DFT results

C15H18ClNO [P-1, no. 2] | r²SCAN+rVV10 shifted to the HSE06 gap | real part of the refractive index at 589 nm with the electric field 38° off the a axis 1.61 | principal refractive index at 589 nm (28° from b) 1.81 | n (λ = 589 nm, E at 53° to c) 1.86
CsInNpCl6 [P312, no. 149] | r²SCAN+rVV10 shifted to the HSE06 gap | n_∞ 1.77 | high-frequency dielectric constant ε_∞ 3.12 | optical constant n at 589 nm 1.87 | long-wavelength birefringence 0.091 | birefringence (λ = 589 nm) 0.181 | lowest photon energy with direct absorption coefficient α_dir ≥ 1 μm⁻¹ 2.38 eV